Computed values

PET-OMat-S (machine-learned potential) gives CaGaSiZn2 (I4mm) a frequency of the lowest Γ-point optical mode (negative values denote imaginary frequencies) of 78.45 cm⁻¹.